Simulation summary

Q: What does HSE06 ΔSCF on r²SCAN geometries give for N on Se's site next to a vacancy of Se in 2H-WSe2 [P63/mmc] (2H polytype, at the measured lattice, charge -1, atom: W with 1 N at 1.99 Å and 4 Se at 2.52 to 2.54 Å, 2.0 Å from the defect) (remark: such values missed their lab check, which had only other elements; the ground state's spin is unsure)?
A: The core-level W 4f binding-energy shift (relative to the perfect crystal) is -0.22 eV.

Task: estimate the PBEsol ΔSCF on r²SCAN geometries result for Cl on S's site next to interstitial H in 2H-WS2 [P63/mmc] (2H polytype, at the measured lattice, charge 0, atom: W with 1 H at 1.62 Å and 5 S at 2.38 to 2.39 Å, 1.6 Å from the defect) (remark: such values missed their lab check, which had only other elements).
Answer: core-level W 4f binding-energy shift (relative to the perfect crystal) -0.66 eV